formula & symmetry & method & average volume per atom [Å^3/atom] \\
\hline
SnTiScN & P-6m2 & DFT (r2SCAN) & 16 \\